Calculated properties

formula; system; theory; remark; result
atomic H on the TiN(100) surface; the most weakly bound atom of an adsorbed layer of 9.8 H atoms/nm² (7 per cell), with the others left on the surface, most stable site; rev-vdW-DF2; metastable, as a structure with two adatoms bonded lies lower; "vibrational wavenumber of H in the frozen host (lowest of its three modes) 513 cm^-1; middle of the three vibrational frequencies of H (host atoms fixed) 515 cm^-1; largest of the three hydrogen vibration frequencies in the rigid-lattice approximation 1478 cm^-1"
additional H atom in a-Ti42C17N41; in one cell, at the most stable site, with nearby atoms C 1.10, N 2.11, N 2.48 Å away; r2SCAN; a learned potential made the glass; "vibrational frequency ν_min of H (lowest of 3 modes, fixed host) 744 cm^-1; H vibrational frequency (host atoms fixed, middle of three modes) 1177 cm^-1; highest of the three local vibrational mode (LVM) frequencies of H in the frozen host 2829 cm^-1"